First-principles data

Task: estimate the r2SCAN meta-GGA result for a neutral vacant Y site (VY) in Y4RhAl (space group F-43m, No. 216) (24f (0.31, 0, 0), under yttrium-rich growth conditions).
Answer: defect formation energy 1.8 eV

Q: What does r2SCAN meta-GGA give for Ag and Cu on each other's sites in AgCuF3 (space group P-1, No. 2) (charge: 0)?
A: The ΔE for site exchange of a nearby atom pair is 1.20 eV.

Task: estimate the r2SCAN meta-GGA result for the (100) surface of SrCu2Sb2 (space group P4/nmm, No. 129) (terminated by SrCu2Sb2 over SrCu2Sb2).
Answer: surface formation energy 0.7 J m⁻²

Task: estimate the CCSD(T) embedded in RPA+ result for B interstitial migration in ZnS (zinc monosulfide) (zinc-blende, triply positive) (remark: this method missed its lab check).
Answer: 3D migration barrier 1.14 eV

Task: estimate the r2SCAN meta-GGA result for the (010) surface of SrCaCuGeSi2 (space group Fmmm, No. 69) (terminated by half a layer of SrCa over CuGeSi2).
Answer: vacuum work function 2.1 eV

Task: estimate the HSE06 hybrid DFT result for Sn on In's site in In2AlN3 (space group Cmc21).
Answer: (+1/0) level relative to the valence band maximum 2.04 eV and (+1/0) level's depth below the conduction band minimum 0.02 eV

Q: What does r2SCAN meta-GGA give for a neutral vacant Cu site (VCu) in CuPtF6 (space group P-1, No. 2) (Wyckoff 1a, (x, y, z) = (0, 0, 0), Cu-rich chemical potentials)?
A: The E_f (unrelaxed) is 5.19 eV and the ΔM_net is 1 Bohr magnetons.

Q: What does r2SCAN+rVV10 give for CuAu2InO6 (space group C2/c, No. 15)?
A: The theoretical E_g is 0.7 eV.